{"compound": "fcc Ti", "method": "r2SCAN", "density of states within about 0.2 eV of the Fermi energy [states/eV per atom]": 1.513, "Fermi-surface average of vF [10⁵ m/s]": 3.664}
{"compound": "NbRuMo2", "space_group": "Fm-3m", "method": "PBE", "density of states within about 0.2 eV of the Fermi energy [states/eV per atom]": 1.229, "G_VRH [GPa]": 91.49, "Young's modulus (Voigt–Reuss–Hill average) [GPa]": 244.0, "C11 [GPa]": 367.7, "C12 [GPa]": 182.0, "C44 [GPa]": 90.59}
{"compound": "Pb2Ge2Se3Te3", "space_group": "Cm", "system": "+4.5% uniaxial strain along [010]", "method": "LDA", "density of states within about 0.2 eV of the Fermi energy [states/eV per atom]": 0.504, "strain energy per atom [meV atom⁻¹]": 6.281, "uniaxial stress (tension positive) [GPa]": 1.499}
{"compound": "D03 Cu3Al", "space_group": "Fm-3m", "system": "at 12 GPa", "method": "PBEsol", "density of states within about 0.2 eV of the Fermi energy [states/eV per atom]": 0.257, "Fermi-surface average of vF [10⁵ m/s]": 11.86}
{"compound": "A15 Nb3Sb", "method": "WC", "remark": "doubtful", "density of states within about 0.2 eV of the Fermi energy [states/eV per atom]": 0.497}
{"compound": "calcium gold indium oxide (Ca2AuInO4)", "space_group": "P4/mmm", "method": "PW91", "density of states within about 0.2 eV of the Fermi energy [states/eV per atom]": 0.152}
{"compound": "platinum telluride (PtTe)", "space_group": "R-3m", "system": "-1% biaxial strain in the (0001) plane", "method": "LDA", "density of states within about 0.2 eV of the Fermi energy [states/eV per atom]": 0.490, "Fermi-surface average of vF [10⁵ m/s]": 7.906, "strain energy per atom [meV atom⁻¹]": 2.099, "mean in-plane normal stress in the tension-positive convention [GPa]": -1.475}
{"compound": "nickel phosphide (Ni3P)", "space_group": "Pm-3m", "method": "LDA", "density of states within about 0.2 eV of the Fermi energy [states/eV per atom]": 0.940, "Fermi-surface average of vF [10⁵ m/s]": 2.313}
{"compound": "Be", "space_group": "P63/mmc", "method": "r2SCAN", "density of states within about 0.2 eV of the Fermi energy [states/eV per atom]": 0.064, "energy relative to bcc [meV atom⁻¹]": -100.8}
{"compound": "PtSTe", "space_group": "Cm", "method": "PBE", "density of states within about 0.2 eV of the Fermi energy [states/eV per atom]": 0.541}
{"compound": "hafnium zirconium titanium nitride (HfZrTiN3)", "space_group": "P3m1", "system": "-0.75% biaxial strain in the (0001) plane", "method": "PW91", "density of states within about 0.2 eV of the Fermi energy [states/eV per atom]": 0.349}
{"compound": "Nb4CN3", "space_group": "Imm2", "system": "+1.2% uniaxial strain along [010]", "method": "PBEsol", "density of states within about 0.2 eV of the Fermi energy [states/eV per atom]": 0.391, "strain energy per atom [meV atom⁻¹]": 3.540, "uniaxial stress (tension positive) [GPa]": 8.941}